Computed values

Q: What does PBEsol give for monoclinic ZnGaSnBi$_{3}$ in C2?
A: The electronic density of states near the Fermi level (within about 0.4 eV) is 0.189 states/eV per atom and the highest Γ-point phonon frequency of the simulation cell is 175.4 1/cm.

Task: estimate the PBEsol result for CuMgO2 in #67 (ε_[010] = +3%, uniaxial) (remark: without LO-TO splitting).
Answer: top zone-centre optical mode 519 1/cm